DFT results

| Formula | System | Method | Remark | Result |
|---|---|---|---|---|
| amorphous InGaZnO4 of low density (5.53 g/cm³) | Zn atom (neighbours O at 1.97, 1.98, 2.16 and 2.33 Å; H at 1.68 Å; nearest metal Zn at 2.85 Å; 1.68 Å from the defect) at interstitial H (charge -1; as H on metal; nearest metals Zn at 1.7 Å, Zn at 1.9 Å, Zn at 2.1 Å, Ga at 2.7 Å and Zn at 2.7 Å) | r²SCAN ΔSCF | not checked against measurements; a learned potential made the glass; usually not the lowest form at this charge; without the cell's charged background, about 0.2 eV higher per unit of positive charge | Zn 2p core-level binding energy shift relative to the Zn average in the defect-free film -0.26 eV |
| Ge(100)-(2×1):H with one H bonded to each Ge of every dimer | band of the skeletal bend at N bonded to two C and Hf (mixed with the skeletal bend at Hf bonded to Ge and three N; torsion of CH3 bonded to N; one mode per cell) at the reacting site after the step Ge-H* + Hf(NMe2)4 → Ge-Hf(NMe2)3* + HNMe2, 1.3 nm² surface cell | DFT-PBEsol | the product may have lower forms | ω_harm 287 cm-1 |
| gas-phase dissociation GaMe2(NSi2H6)⁻ → GaMe(NSi2H6)⁻ + CH3 | - | ωB97M-V//ωB97X-D3(BJ) | not checked against measurements | D(0 K) 1.74 eV |
| monoclinic P21/c HfO2 with 6.25% cation-site Sc doping and 1.56% of O sites vacant for charge compensation | film constrained in plane to the (001) net of the polar phase, biaxially strained by -2%, own lowest-energy orientation, alloy modeled by one Hf30Sc2O63 SQS | r²SCAN+rVV10 | not checked against measurements | smallest pseudocubic lattice constant 4.918 Å; second-longest pseudocubic lattice parameter 5.120 Å; largest pseudocubic lattice parameter 5.334 Å |
| reaction 1/2 [NiCl2]2(g) + 8 SiH2Cl2(g) → NiSi2(s) + 6 SiHCl3(g) + 5 H2(g) | - | r²SCAN+rVV10//rev-vdW-DF2 | this method missed its lab check, putting depositions too far uphill | reaction energy from total electronic energies -3.86 eV; Δ_rG at 200 °C, p_i = 1 bar for every gas -4.70 eV; Δ_rG at 300 °C, p_i = 1 bar for every gas -4.83 eV; Δ_rG at 400 °C, p_i = 1 bar for every gas -4.98 eV |
| single Ru atom on free-standing ML 1H-NbS2 with one empty S column | - | r²SCAN+rVV10 on rev-vdW-DF2 geometries | this method missed its lab check; noisy, as this method makes the sheet falsely magnetic | binding energy at the global-minimum site with respect to the free atom, positive if bound 6.57 eV; E_TS (through-sheet penetration, free atom = 0) -4.59 eV; energy at the most stable site relative to an adatom on the pristine sheet -2.04 eV; saddle-point energy for permeation through the sheet, relative to an adatom on the pristine sheet -0.05 eV |
| one Al atom on free-standing monolayer 1H-MoS2 with one S vacancy in the top face, under 2% biaxial tensile strain | at its adsorption site for approach from above, sheet supercell of 80 atoms | HSE06+rVV10 on r²SCAN+rVV10 geometries | - | E_HOMO − E_vac (atom side) -6.20 eV; LUMO energy referenced to vacuum at the atom-bearing face -4.90 eV |
| amorphous SiO2 surface bearing 4.1 OH groups per nm² | reaction O-H* + MoCp2H2 → O-MoH2(C5H5)* + CpH (MoCp2H2 = bis(cyclopentadienyl)dihydridomolybdenum), 1.45 nm² surface unit cell, gas-phase pressure of 10 Pa | transition-state theory on rev-vdW-DF2//r²SCAN+rVV10 | this method missed its lab check on sticking probabilities; one patch of a glass that a learned potential made; the adsorbed and transition states count from slightly different forms of the surface; the product can fall back, so it assumes a further step that takes 1 s; the reference surface relaxed to a lower form; the slab has a lower form; with estimated vibrations | base-10 logarithm of the per-site net rate in s⁻¹ at 150 °C, assuming no competing reactions -7.3; base-10 logarithm of the per-site net rate in s⁻¹ at 250 °C, assuming no competing reactions -7.9; base-10 logarithm of the per-site net rate in s⁻¹ at 350 °C, assuming no competing reactions -6.3; base-10 logarithm of the per-site net rate in s⁻¹ at 450 °C, assuming no competing reactions -5.0 |
| NiAl(110) in the CsCl structure with 6.5 × 10^14 N atoms/cm², deposited at random and then annealed | mean over 2 configurations, 93 Å² surface unit cell | DFT-r2SCAN | not checked against measurements; some of the deposited atoms didn't stay | fraction of reflected electrons with conserved in-plane wavevector 0.32; probability of electron reflection into another band 0.12 |
| elemental silicon | W(i), charge state q = 0 | PBEsol (partly with r²SCAN force constants) + T-matrix and Boltzmann transport | the same calculation in r2SCAN missed its lab check; from a small supercell, whose images affect the defect strongly | number density of defects degrading the 300 K lattice thermal conductivity by 10% 1.8e+18 cm⁻³; number density of defects degrading the 300 K lattice thermal conductivity by 50% 3e+19 cm⁻³ |
| Cu2O(100) with 5.6 bridging OH per nm² (a model of copper's native oxide), carrying the product of Ru(tmm)(CO)3 → Ru(tmm)(CO)2* + CO | H2 adsorbed, surface cell area 1.43 nm² | rev-vdW-DF2//r²SCAN+rVV10 | not checked against measurements; the precursor's own reaction is doubtful | molecular adsorption energy (negative if bound) -0.08 eV |
| one Ca atom on suspended single-layer 1H-MoS2 containing one Mo vacancy | at the first-order saddle point of the penetration path | r²SCAN+rVV10 | - | atom–sheet distance, measured from the sheet's mid-plane 1.98 Å; Bader charge on the Ca atom 1.49 e; Hirshfeld moment on Ca 0.02 Bohr magnetons; total magnetization 2 Bohr magnetons; nearest-neighbor Ca–S distance 2.49 Å; deformation energy of the sheet 1.54 eV |